DFT results

crystal	symmetry	theory	remark	hole mass (harmonic mean over directions) [m_e]
SnIn2Te5	P1, #1	HISS	doubtful	0.464